First-principles data

## MgHfCoGa (F-43m), on the lattice of MgHfRhGa
HSE06 results
remark: without LO-TO splitting
maximum zone-center phonon frequency (no LO-TO splitting): 269 1/cm

## krypton (Pm-3n), at 6 GPa
rVV10 results
remark: without LO-TO splitting
maximum zone-center phonon frequency (no LO-TO splitting): 190 1/cm

## NbMo (Imma)
r2SCAN results
remark: without LO-TO splitting
maximum zone-center phonon frequency (no LO-TO splitting): 252 1/cm

## Ti₄PtZn (Cmmm), on the lattice of Hf4PtZn
r2SCAN results
remark: without LO-TO splitting
maximum zone-center phonon frequency (no LO-TO splitting): 215 1/cm

## Sc₃RuAg₂ (P4/mmm), +1% uniaxial strain along [001]
HSEsol results
remark: without LO-TO splitting
maximum zone-center phonon frequency (no LO-TO splitting): 313 1/cm

## MoAl₃ (P6₃/mmc)
HSE06 results
remark: without LO-TO splitting
maximum zone-center phonon frequency (no LO-TO splitting): 389 1/cm

## Ba₂SrZn (P4mm)
PBEsol results
remark: without LO-TO splitting
maximum zone-center phonon frequency (no LO-TO splitting): 108 1/cm

## Ta2AlC MAX phase (P63/mmc), -3% biaxial strain in the (11-20) plane
HSE06 results
remark: without LO-TO splitting
maximum zone-center phonon frequency (no LO-TO splitting): 750 1/cm

## Co₂Al₂PbSi (Imma), on the lattice of Co2Al2SiGe
PBEsol results
remark: without LO-TO splitting
maximum zone-center phonon frequency (no LO-TO splitting): 475 1/cm

## GaBr₂I (P-1), at 2 GPa
rVV10 results
remark: without LO-TO splitting
maximum zone-center phonon frequency (no LO-TO splitting): 295 1/cm

## BeAg2SnTe4 (I-42m)
HSE06 results
remark: without LO-TO splitting
maximum zone-center phonon frequency (no LO-TO splitting): 453 1/cm

## Sn₂HfSiO₆ (R3), -2% biaxial strain in the (0001) plane
r2SCAN+rVV10 results
remark: without LO-TO splitting
maximum zone-center phonon frequency (no LO-TO splitting): 740 1/cm